We ran r2SCAN+rVV10 on SiCl4 adsorbate on a hydroxylated TiO2(001) anatase surface with a terminal OH coverage of 4.7 per nm² (associative (non-dissociative) adsorption at 0.78 nm⁻²) (remark: the real surface's reconstruction is left out) and found that its surface deformation energy is 2.26 eV, its E(adsorbate in adsorbed geometry) − E(relaxed free adsorbate) is 2.95 eV, its interaction energy between the distorted adsorbate and distorted surface is -5.96 eV, its dispersion component of the adsorption energy from the nonlocal correlation functional is -0.55 eV, its zero-point energy change upon adsorption (ΔZPE) is 0.03 eV and its harmonic wavenumber of the highest-frequency adsorbate mode is 858 1/cm. When a Ga atom (with a share of the trapped electrons; neighbours O at 1.86, 1.89 and 1.90 Å; nearest metal Zn at 2.66 Å; 1.41 Å from the defect) at an O vacancy (charge 0; the missing O was bonded to 2 Ga and 1 Zn; nearest metals Ga at 1.4 Å, Ga at 1.6 Å, Zn at 1.7 Å, Ga at 3.1 Å and Ga at 3.5 Å) in amorphous In-Ga-Zn oxide (In:Ga:Zn = 1:1:4) is calculated with r2SCAN ΔSCF (remark: not checked against measurements; a learned potential made the glass), the Ga 2p core-level binding energy shift relative to the Ga average in the defect-free film is -0.30 eV. When Ce-doped polar orthorhombic Hf0.5Zr0.5O2 (Pca2₁) with Ce on 6.25% of cation sites ((001) film with εxx = εyy = 0% in the film plane, one Hf15Zr15Ce2O64 SQS supercell, homogeneous reversal via space group Pbcm, O atoms traversing the cation planes) is calculated with DFT-r2SCAN (remark: not checked against measurements), the energy barrier to polarisation reversal, ΔEb is 162.1 meV per formula unit, the E_reversed − E_initial (dopants fixed in place) is 0.0 meV per formula unit and the switched charge density along c divided by two (Ps) is 70.2 μC cm⁻². We ran HISS on a C atom occupying a N lattice site (C_N) in β-Si3N4 (N site, CN = 3 (Si), d_avg = 1.73 Å, M = 0 μB (q = +1), 1 μB (q = 0)) and found that its mass-weighted atomic displacement between the relaxed +1 and 0 charge states is 3.46 amu^½ Å and its peak atomic displacement for the +1/0 charge-state pair is 0.63 angstrom. When a pair made of a Zr atom occupying a Si lattice site and a P atom occupying a Si lattice site (Zr_Si–P_Si) in alpha-quartz SiO2 (P3_221, #154) (charge +1, atom: P with 4 O at 1.51 to 1.54 Å, part of the defect) is calculated with r2SCAN ΔSCF (remark: such values missed their lab check, which had only other elements), the P 2p core-level shift with respect to P_Si in the +1 charge state is -0.47 eV, the P 2p initial-state CLS vs. P_Si (q = +1) is -0.42 eV and the final-state component of the P 2p CLS (vs. P_Si with q = +1) is -0.05 eV. When ion-pair production in the gas phase (e + ZnH(SH) → ZnH⁺ + SH⁻ + e) is calculated with PBE0-D3(BJ)//ωB97X-D3(BJ) (remark: not checked against measurements), the thermochemical onset at 0 K is 9.34 eV. We ran DFT-r2SCAN on a pair made of a substitutional Sn atom and a substitutional N atom (Sn_Si–N_Si) in Si-I (most favourable atomic arrangement for each defect charge) and found that its defect relaxation volume in charge state -1 at EF = E_VBM is -12.9 Å3, its relaxation volume at charge -1, Fermi level at the bottom of the conduction band is -10.1 Å3, its biaxial strain coefficient of the formation energy ((001) plane, tensile strain positive) in charge state -1, Fermi energy at the valence-band maximum is 99 meV/%, its rate of change of the formation energy with uniaxial-stress tensile strain along [110], q = -1, Fermi energy at the valence band edge, lowest value over orientations is -17 meV/% and its formation energy change per unit tensile strain under [110] uniaxial stress, highest value over orientations, q = -1, EF at the valence band maximum is 110 meV/%. We ran LAK on pyrite-type CuS2 (geometry optimized at the r²SCAN level) and found that its ballistic conductance per unit area across the (001) plane is 0.543 ×10¹⁵ S/m², its ballistic conductance per unit area across the (110) plane is 0.579 ×10¹⁵ S/m² and its ballistic conductance per unit area across the (111) plane is 0.606 ×10¹⁵ S/m². When the reaction HMe-amd* → Me-amd* + H* on Al-terminated θ-CuAl2(001) (HMe-amd: N,N'-dimethylacetamidine, Me-amd: N,N'-dimethylacetamidinate) is calculated with rev-vdW-DF2 (remark: this method missed its lab check), the energy barrier for the surface reaction from the adsorbed initial state is 1.00 eV and the ETS − E(gas-phase reactant) is -1.12 eV. When a vacancy of O next to a vacancy of Zn in InGaZnO4 (P2/m) (with its cations ordered, on the O site with 2 Ga + 2 Zn neighbours at a mean 1.99 Å, net spin 0 μB at charge +2 and 1 μB at charge +1, in a metastable form at charge +1) is calculated with HISS (remark: one charge is never the lowest (negative U); such values missed their lab check), the vertical electron photoionization energy of the defect in charge state +1 is 1.98 eV and the vertical emission energy for radiative hole capture at charge state +1 is 2.06 eV. We ran ωB97X-D3(BJ) on gaseous SnMe(CF3)⁻ (doublet, anion of: methyl(trifluoromethyl)tin) and found that its Hirshfeld charge on Sn is -0.25 e, its net Hirshfeld charge on the Me ligand is -0.30 e, its Hirshfeld charge of the trifluoromethyl group is -0.45 e, its Hirshfeld spin population on the Sn atom is 0.87, its Hirshfeld spin population of the methyl group is 0.06 and its Hirshfeld spin population on the CF3 ligand is 0.07. We ran r2SCAN+rVV10 on the Pt(001)/P4mm-PbTiO3(001)/Pt(001) junction in short circuit (21 cation planes thick, ending in PbO, fcc Pt strained to fit the film, abrupt single-domain model, planes counted from the interface that the polarization points away from) (remark: not checked against measurements) and found that its average Bader charge of the cations in cation plane 13 is 1.43 e, its average Bader charge of the cations in cation plane 14 is 2.29 e, its average Bader charge of the cations in cation plane 15 is 1.43 e, its average Bader charge of the cations in cation plane 16 is 2.29 e, its average Bader charge of the cations in cation plane 17 is 1.43 e and its average Bader charge of the cations in cation plane 18 is 2.29 e. We ran r2SCAN-D4/SMD//B3LYP-D4 with no outer waters on the aqueous equilibrium [SiO(OH)3]⁻ + C2H4O2 ⇌ [Si(C2H3O2)(OH)4]⁻ (ligand, in any protonation state: acetate) (remark: not checked against measurements, and ωB97M-V/SMD's mean absolute error on binding constants is 8.1 log units) and found that its logarithmic equilibrium constant log K at 25 °C is 1.6. When Y,Nb-codoped polar orthorhombic ZrO2 (Pca2₁) with 6.25% Y and 6.25% Nb on the cation sites ((001) thin film under -2% epitaxial strain, equal biaxial, one Zr28Y2Nb2O64 SQS supercell, single-domain, Cartesian 1 along the longest lattice vector of the polar cell, 3 along +P with fluorite as the zero of polarization) is calculated with r2SCAN+rVV10 (remark: not checked against measurements), the elastic tensor component C44 is 88 GPa, the elastic tensor component C55 is 98 GPa and the elastic tensor component C66 is 142 GPa. We ran r2SCAN+rVV10 on an O vacancy near the interface of Hf0.5Zr0.5O2/SiO2 on Si(001) (0.1 Å into the amorphous Hf0.5Zr0.5O2 from interface 2, the first interface of SiO2 with Hf0.5Zr0.5O2, total charge 0, reaction: the O vacancy + H2 → 2 H on its cations) (remark: one path at one site in one model; not checked against measurements) and found that its forward reaction barrier is 0.13 eV, its energy of the transition state relative to the final state is 1.79 eV and its ΔE_rxn is -1.66 eV. When H interstitial in an amorphous Ga-Zn mixed oxide (Ga:Zn = 1:5 by moles of metal) (N = 150 atoms, sample 7) is calculated with DFT-r2SCAN (remark: a learned potential made the glass; not checked against measurements; the RPA puts such levels lower in energy; the trap may ionise in a larger cell), the depth of the thermodynamic transition level ε(+1/-1) below the CBM, using the most stable site for each charge is -0.66 eV.